Computed values

Formula & Case & Method & Remark & Isotropic hyperfine interaction constant of the ¹⁷O nucleus [MHz] & ¹⁷O hyperfine principal value (smallest in magnitude) [MHz] & Principal ¹⁷O hyperfine coupling constant of intermediate magnitude [MHz] & Largest-magnitude principal value of the ¹⁷O hyperfine tensor [MHz] \\
\hline
amorphous oxide with a metal composition of In:Ga:Zn = 1:4:1 & O atom (neighbours Ga at 1.84 Å (which has 4 O), Ga at 1.89 Å (4 O), Ga at 1.94 Å (4 O); 2.73 Å from the defect) at an O vacancy (charge +1; the missing O was bonded to 2 Ga and 1 Zn; nearest metals Ga at 1.7 Å, Zn at 1.7 Å, Ga at 2.9 Å, Ga at 3.1 Å and Ga at 3.3 Å) & HSE06 on r2SCAN geometries & not checked against measurements; a learned potential made the glass; this form is never the stable one in HSE06 & -67.0 & -58.7 & -59.0 & -83.4 \\